Calculated properties

An N atom (in C2H6N; bonded to 2 C, and to Ti of the surface) of the adsorbed product of the step Hf(NMe2)4 → Hf(NMe2)3* + NMe2* on clean rutile TiO<sub>2</sub>(110) surface (at a coverage of 0.87/nm²) was studied in PBEsol ΔSCF on r2SCAN+rVV10 geometries (remark: its lab check passed, but had no case like this; the product may have lower forms), where its core-level N 1s binding energy (from the vacuum level of the adsorbate-free surface, calibrated to one measured line) equals 403.68 eV.